r²SCAN ΔSCF on HSE06 geometries gives an O atom (bonded to 2 Hf at 1.93 to 1.94 Å with an angle of 154°; 5.7 Å from the defect's centre; 4.7 Å into the amorphous HfO2 from the interface) at an O vacancy (charge -1; spin moment 1 μB; 1.7 Å into the amorphous HfO2 from the interface) in a stack of amorphous HfO2/amorphous Al2O3 heterostructure (remark: atoms' shifts narrowly missed their lab check; one small model of the interface; the mean of any spin-split line; includes a wider rearrangement of the stack) a core-level O 1s binding-energy shift (relative to the same atom without the defect) of 0.14 eV.

HSE06 ΔSCF on r²SCAN geometries predicts that a hydroxyl's O at interstitial H (charge -1; with two electrons trapped on metals) in amorphous In-Ga-Zn oxide (In:Ga:Zn = 2:1:2) (remark: a learned potential made the glass; without the cell's charged background, about 0.2 eV higher per unit of positive charge; most sites may ionize in a larger cell; some sites aren't minima in HSE06; most sites include a lasting rearrangement of the glass; most sites are probably less stable than at charge +1) has a core-level O 1s binding-energy shift (relative to its element's mean in the defect-free film, mean over 16 sites) of 0.92 eV, a core-level O 1s binding-energy shift (relative to its element's mean in the defect-free film, lowest of 16 sites) of -0.11 eV, a core-level O 1s binding-energy shift (relative to its element's mean in the defect-free film, highest of 16 sites) of 1.71 eV, a core-level O 1s binding-energy shift (relative to its element's mean in the defect-free film, mean over the 3 sites where it's bonded to 2 In and 1 Zn) of 0.84 eV, a core-level O 1s binding-energy shift (relative to its element's mean in the defect-free film, mean over the 3 sites where it's bonded to 1 In and 1 Zn) of 0.30 eV and a core-level O 1s binding-energy shift (relative to its element's mean in the defect-free film, mean over the 3 sites where it's bonded to 1 In and 2 Zn) of 0.98 eV.

PBEsol ΔSCF on r²SCAN+rVV10 geometries predicts that an O atom (bonded to C, and to Ru of the surface) of intact adsorbed CF3COOH on bare Ru(0001) (coverage 0.99 per nm²) (remark: not checked against measurements) has a core-level O 1s binding-energy shift (relative to O bonded to C in gaseous CF3COOH, after adding the adsorbate-free surface's work function) of -3.85 eV.

r²SCAN ΔSCF on r²SCAN+rVV10 geometries gives an O atom (in a molecule with no bond to the surface; bonded to C and Si) of intact adsorbed Si(nPr)(OMe)3 on amorphous SiO2 surface at a coverage of 4.1 OH per nm² (surface concentration Γ = 0.69 nm⁻²) (remark: not checked against measurements; one small patch, and a learned potential made the glass; the surface is metastable, as it has a lower form) a core-level O 1s binding-energy shift (relative to O bonded to C and Si in gaseous Si(nPr)(OMe)3) of 0.12 eV, an initial-state part of the O 1s shift (relative to O bonded to C and Si in gaseous Si(nPr)(OMe)3) of 0.73 eV and a final-state (screening) part of the O 1s shift (relative to O bonded to C and Si in gaseous Si(nPr)(OMe)3) of -0.61 eV.

HSE06 ΔSCF on r²SCAN geometries predicts that an O atom (neighbours In at 2.09 Å (which has 5 O), In at 2.13 Å (4 O), Zn at 2.17 Å (4 O), In at 2.39 Å (5 O); 1.39 Å from the defect) at an O vacancy (charge +2; the missing O was bonded to 4 In; nearest metals In at 2.1 Å, In at 2.4 Å, In at 2.6 Å, In at 2.6 Å and Zn at 3.4 Å) in amorphous oxide with a metal composition of In:Ga:Zn = 10:1:1 (remark: not checked against measurements; a learned potential made the glass; without the cell's charged background, about 0.2 eV higher per unit of positive charge) has a core-level O 1s binding-energy shift (relative to its element's mean in the defect-free film) of 1.19 eV.

HSE06 ΔSCF on r²SCAN geometries gives an O atom (neighbours Ga at 2.00 Å (which has 5 O), Zn at 2.10 Å (4 O), In at 2.14 Å (5 O), In at 2.43 Å (6 O); 1.91 Å from the defect) at an O vacancy (charge +2; the missing O was bonded to 2 In and 2 Ga; nearest metals Ga at 2.0 Å, Ga at 2.3 Å, In at 2.5 Å, In at 2.5 Å and Ga at 3.0 Å) in melt-quenched amorphous InGaZnO4 (quench rate 3 K/ps) (remark: not checked against measurements; a learned potential made the glass; without the cell's charged background, about 0.2 eV higher per unit of positive charge) a core-level O 1s binding-energy shift (relative to its element's mean in the defect-free film) of 0.31 eV.

PBEsol ΔSCF on r²SCAN geometries gives a vacancy of O next to a vacancy of O in HfZrO4 (space group Pc) (polar orthorhombic phase, Hf and Zr in alternate (001) planes, charge +2, on the O site with 2 Hf at 2.04 to 2.13 Å and 1 Zr at 2.17 Å and the O site with 2 Hf at 2.12 to 2.24 Å and 2 Zr at 2.15 to 2.26 Å, atom: O with 2 Hf at 2.09 to 2.72 Å and 2 Zr at 2.12 to 2.30 Å, 2.3 Å from the defect) (remark: such values missed their lab check) a core-level O 1s binding-energy shift (relative to the same site in the perfect crystal) of 0.62 eV and a core-level O 1s binding-energy shift (relative to the mean over O's sites in the perfect crystal) of 0.40 eV.

HSE06 ΔSCF on r²SCAN geometries predicts that an O atom (neighbours Ga at 1.89 Å (which has 4 O), Ga at 1.89 Å (4 O), Ga at 1.91 Å (5 O)) in amorphous indium gallium oxide with an atomic In:Ga ratio of 1:5 (defect-free quenched configuration #1) (remark: not checked against measurements; a learned potential made the glass) has a core-level O 1s binding-energy shift (relative to its element's mean in the defect-free film) of 0.22 eV.

HSE06 ΔSCF on r²SCAN geometries predicts that an O atom (neighbours Ga at 1.89 Å (which has 5 O), Ga at 2.07 Å (5 O), In at 2.09 Å (5 O), In at 2.22 Å (6 O); 3.97 Å from the defect) at an O vacancy (charge +2; the missing O was bonded to 2 In and 1 Ga; nearest metals Ga at 2.1 Å, In at 2.4 Å, In at 2.7 Å, Ga at 3.0 Å and Ga at 3.4 Å) in amorphous indium gallium oxide with an atomic In:Ga ratio of 1:2 (remark: not checked against measurements; a learned potential made the glass; without the cell's charged background, about 0.2 eV higher per unit of positive charge) has a core-level O 1s binding-energy shift (relative to its element's mean in the defect-free film) of 0.33 eV.

r²SCAN ΔSCF predicts that an O atom (of a hydroxyl; neighbours Zn at 1.93 Å (which has 4 O), Zn at 2.20 Å (4 O), In at 2.37 Å (3 O); H at 0.994 Å; 0.99 Å from the defect) at interstitial H (charge -1; as a hydroxyl; nearest metals Zn at 2.5 Å, Zn at 2.5 Å, In at 2.6 Å, In at 2.9 Å and In at 3.0 Å) in amorphous In-Ga-Zn oxide (In:Ga:Zn = 4:2:3) (remark: a learned potential made the glass; it may ionize in a larger cell; metals trap two of the electrons, and in HSE06 such forms are almost never as stable as charge +1; without the cell's charged background, about 0.2 eV higher per unit of positive charge) has a core-level O 1s binding-energy shift (relative to its element's mean in the defect-free film) of 1.04 eV.

PBEsol ΔSCF on r²SCAN+rVV10 geometries predicts that an O atom (in C5H7O2; bonded to C, and to 2 Zr of the surface) of reacted acetylacetone (enol) (split into C5H7O2 (on Zr) and H (on O)) on hydroxylated (-111) face of monoclinic-phase ZrO2 bearing 4.5 bridging OH groups per square nanometer (surface concentration Γ = 0.75 nm⁻²) (remark: not checked against measurements; other products may be lower) has a core-level O 1s binding-energy shift (relative to O bonded to C in gaseous Hacac) of -0.81 eV.

HSE06 ΔSCF predicts that an O atom (bonded to 1 Hf at 2.05 Å and 2 In at 2.10 to 2.13 Å; at the interface) in a stack of HfO2 on InAs(001) (In-term.) (remark: atoms' shifts narrowly missed their lab check; one small model of the interface) has a core-level O 1s binding-energy shift (relative to the mean line inside the amorphous HfO2) of -0.48 eV.